## ThTe(100)/PbSe(100) interface
r²SCAN+rVV10 with HSE06 band edges results
remark: this method failed a lab check: a barrier's change between two metals on one substrate
hole injection barrier: 0.402 eV

## amorphous ZrO₂ with a CdTi overlayer
r²SCAN with HSE06 band edges results
remark: a learned potential made the glass; doubtful
hole injection barrier: 4.18 eV

## amorphous ZrO₂ with an AgY overlayer
r²SCAN with HSE06 band edges results
remark: a learned potential made the glass; doubtful
hole injection barrier: 4.29 eV

## amorphous ZrO₂ with an Y₃Bi overlayer
r²SCAN with HSE06 band edges results
remark: a learned potential made the glass; doubtful
hole injection barrier: 4.36 eV

## ZrNi₃(10-10)/PbSe(111) interface, fit 2
r²SCAN+rVV10 with HSE06 band edges results
remark: this method failed a lab check: a barrier's change between two metals on one substrate
hole injection barrier: 0.534 eV

## amorphous ZrO₂ with a Zr₃In overlayer
r²SCAN with HSE06 band edges results
remark: a learned potential made the glass; doubtful
hole injection barrier: 4.20 eV

## amorphous Al₂O₃ with an AlIn overlayer
r²SCAN with HSE06 band edges results
remark: a learned potential made the glass; doubtful
hole injection barrier: 4.48 eV

## monolayer Bi₂Te₃ supported on In(001)
r²SCAN+rVV10 with HSE06 band edges results
remark: this method failed a lab check: a barrier's change between two contacts, against spectra
hole injection barrier: 1.43 eV

## amorphous Al₂O₃ with an In₃Ca overlayer
r²SCAN with HSE06 band edges results
remark: a learned potential made the glass; doubtful
hole injection barrier: 4.92 eV

## ScTi on amorphous ZrO2
r²SCAN with HSE06 band edges results
remark: a learned potential made the glass; doubtful
hole injection barrier: 4.25 eV

## amorphous HfO₂ with a FeZr overlayer
r²SCAN with HSE06 band edges results
remark: a learned potential made the glass; doubtful
hole injection barrier: 4.31 eV

## amorphous HfO₂ with an AlAu overlayer
r²SCAN with HSE06 band edges results
remark: a learned potential made the glass; doubtful
hole injection barrier: 4.28 eV

## amorphous Al₂O₃ with a Zr₃Sc overlayer
r²SCAN with HSE06 band edges results
remark: a learned potential made the glass; doubtful
hole injection barrier: 4.91 eV

## amorphous SiO₂ with a Ru₃Au overlayer
r²SCAN with HSE06 band edges results
remark: a learned potential made the glass; doubtful
hole injection barrier: 4.69 eV

## amorphous SiO₂ with an Ir₃Be overlayer
r²SCAN with HSE06 band edges results
remark: a learned potential made the glass; doubtful
hole injection barrier: 4.64 eV

## amorphous HfO₂ with a Lu₃Re overlayer
r²SCAN with HSE06 band edges results
remark: a learned potential made the glass; doubtful
hole injection barrier: 4.59 eV

## amorphous HfO₂ with a Ga₃Ni overlayer
r²SCAN with HSE06 band edges results
remark: a learned potential made the glass; doubtful
hole injection barrier: 3.98 eV

## amorphous ZrO₂ with an InW overlayer
r²SCAN with HSE06 band edges results
remark: a learned potential made the glass; doubtful
hole injection barrier: 3.87 eV

## amorphous ZrO₂ with a NbZr overlayer
r²SCAN with HSE06 band edges results
remark: a learned potential made the glass; doubtful
hole injection barrier: 4.14 eV

## amorphous SiO₂ with a Ti₃Mg overlayer
r²SCAN with HSE06 band edges results
remark: a learned potential made the glass; doubtful
hole injection barrier: 5.85 eV

## amorphous ZrO₂ with an Ir₃Mg overlayer
r²SCAN with HSE06 band edges results
remark: a learned potential made the glass; doubtful
hole injection barrier: 3.78 eV

## amorphous Al₂O₃ with a CaHf overlayer
r²SCAN with HSE06 band edges results
remark: a learned potential made the glass; doubtful
hole injection barrier: 5.06 eV

## Ag3Hf on amorphous Al2O3
r²SCAN with HSE06 band edges results
remark: a learned potential made the glass; doubtful
hole injection barrier: 4.44 eV

## amorphous ZrO₂ with an AlSi overlayer
r²SCAN with HSE06 band edges results
remark: a learned potential made the glass; doubtful
hole injection barrier: 4.24 eV